Computed values

| formula | space group | system | method | remark | surface energy σ [J/m²] |
|---|---|---|---|---|---|
| V$_{2}$Au$_{6}$AlC | Pm, No. 6 | (001) surface plane, another cut | r²SCAN | - | 0.87 |
| RhOF | Pmn2$_{1}$, No. 31 | (021) surface plane | r²SCAN | may be polar | 1.01 |
| Ba$_{2}$PdAg | Fm$\bar{3}$m, No. 225 | (110) surface plane | r²SCAN+rVV10 | - | 0.61 |
| ZrNbGe | Pnma | (110) surface | r²SCAN | - | 2.20 |
| lithiated spinel lithium cobaltate | - | (311) surface plane, no spin | r²SCAN | may be polar | 2.24 |
| ThNbRh | P4/nmm, No. 129 | (001) surface plane | r²SCAN+rVV10 | - | 0.96 |
| lanthanum zinc titanate (La$_{2}$ZnTiO$_{6}$) | R$\bar{3}$, No. 148 | (01$\bar{1}$5) surface plane | r²SCAN | - | 1.20 |
| ThNi$_{2}$Ge$_{2}$ | I4/mmm, No. 139 | (105) surface plane, no spin | r²SCAN+rVV10 | - | 1.64 |